{"compound": "Co1 Ga1 Ni6", "space_group": "P4/mmm, No. 123", "method": "PBEsol+DMFT at 600 K with a fixed double counting", "magnetic-ion contribution to the states at the poorer edge of the DMFT gap (0 if there is no gap or a wide band sets it) [%]": 0.00}
{"compound": "Co3 N5 W1", "space_group": "P31m, No. 157", "method": "r²SCAN", "E_form [eV/atom]": 0.1}
{"compound": "Y2Cu2MgS5", "space_group": "Cmc21", "method": "r2SCAN+rVV10", "cell volume per atom [Å3/atom]": 21}
{"compound": "Na3Cd4SbS8", "space_group": "P-43m", "system": "start: HSE06", "method": "GW (G₀W₀@HSE06)", "calculated band gap [eV]": 2.2}